[DFT-r2SCAN] Hg6Tl2Te (C2/c, no. 15): volume = 30.7 A^3/atom
[DFT-r2SCAN] CoAu2O5 (C2, no. 5): shear modulus = 51 GPa, elastic modulus = 133 GPa
[DFT-r2SCAN] CoPd (P4/mmm), (211) surface: vacuum work function = 4.52 eV
[r²SCAN+U] CaNiVO(PO4)2 (Pnma, no. 62): ρ = 3.56 g/cm³, E_hull (compound itself excluded from the hull) = -22 meV atom⁻¹
[DFT-HSE06] AgGaAl4S8 (P-42m, no. 111): calculated E_g^dir = 3.28 eV, calculated band gap with SOC = 3.02 eV, ρ = 2.93 g/cm³, E_hull (compound itself excluded from the hull) = 22 meV atom⁻¹
[DFT-r2SCAN] NaBa3TaO6 (R-3c), (11-20) surface: IP = 3.52 eV
[DFT-HSE06] CaGe4O9 (C2, no. 5): volume = 12.2 A^3/atom
[r²SCAN+rVV10] Sc5GaS4 (I4/m, no. 87): volume = 18.2 A^3/atom
[r²SCAN+rVV10] CdAlSbS (Cc, no. 9): volume = 26.5 A^3/atom
[DFT-r2SCAN] ScMoN2 (R-3m): net magnetic moment μ = 0.00 μB per atom
[DFT-r2SCAN] Cu3Au-type VIr3: shear modulus = 234 GPa, elastic modulus = 574 GPa
[r²SCAN+U] BiZn4Cr3(P2O7)4 (P1, no. 1): shear modulus = 40 GPa, elastic modulus = 103 GPa
[DFT-r2SCAN] CaAl5 (Cmcm, no. 63): average energy of a set of vacancies = 0.59 eV
[DFT-HSE06] AuScW2O8 (P2/c, no. 13): HSE06 bulk modulus = 144 GPa, elastic shear modulus μ at the HSE06 level = 31 GPa, Young's modulus E from the HSE06 hybrid functional = 87 GPa
[the study of doping limits (r²SCAN+rVV10, against HSE06's band edges)] PHSF2 (P21/c, no. 14): n-type doping limit below the conduction band minimum = 1.89 eV, p-type doping limit relative to the valence band maximum = 0.90 eV, higher of the two doping limits, each measured into the gap from its band edge = 1.89 eV
[DFT-r2SCAN] ZnSn3Nb2O9 (Cm, no. 8), neutral O vacancy (VO): total magnetic moment difference (cell with one vacancy minus perfect cell) = 0.00 Bohr magnetons
[r²SCAN+rVV10] Cu2SiS3 (Cmc21): equilibrium morphology flatness = 1.27, dominant facet family's share of the equilibrium crystal shape (ECS) area = 32 %, Wulff-averaged surface energy = 0.564 J m-2, ΔE_f (5 nm particle) = -0.471 eV per atom
[r²SCAN+rVV10] AgCuCdSiTe4 (I-4, no. 82), (112) surface: surface energy σ = 0.55 J m-2
[r²SCAN+U] NiMnV4O12 (C2, no. 5): maximum local magnetic moment = 4.08 Bohr magnetons, net magnetization = 0.33 T, energy advantage of parallel spin alignment over the best alternative arrangement = 1 meV per magnetic atom
[DFT-r2SCAN] ScCo2B2 (I4/mmm): ρ = 6.07 g/cm³, E_hull (compound itself excluded from the hull) = -12 meV atom⁻¹, energy of cohesion = 5.73 eV per atom, density of states at the Fermi level = 0.36 per eV per atom
[DFT-r2SCAN] BaPd3Sn2 (P6mm, no. 183), (10-10) surface (remark: perhaps lowered by a distortion): surface energy σ = 0.86 J m-2
[DFT-r2SCAN] Ca5Al2Si3O14 (C2/c, no. 15), (111) surface (remark: perhaps lowered by a distortion): surface energy σ = 1.32 J m-2
[r²SCAN+rVV10, with faces that a learned potential relaxed and DFT didn't] epsilon-AuSn2: formation energy of a 5 nm nanoparticle from MLIP-relaxed slabs (no DFT relaxation) = 0.063 eV per atom
[DFT-r2SCAN] Fe3Co5 (P4/mmm, no. 123): volume = 11.3 A^3/atom